DFT results

* rock-salt SrTe in Fm-3m, +1.5% biaxial strain in the (001) plane: SCAN hole mass (harmonic mean over directions) 0.389 m_e, energy relative to the unstrained cell 4.450 meV/atom, mean in-plane stress, positive in tension 1.238 GPa